{"formula": "initially bare monoclinic HfO2(-111), then modified (added HCl: 0.8 per nm²)", "case": "recoil ejection of HfCl from the surface, kick along the outward normal to the group HfCl as a whole with ligands that it shared with its neighbours, which has 6 Hf-O and 2 Cl-Hf bonds to the surface and whose Hf lies 1.82 Å below the highest atom, 1.31 nm² cell at 0 K", "xc": "r²SCAN", "average Bader charge on the bonded O neighbours prior to recoil [e]": -1.28}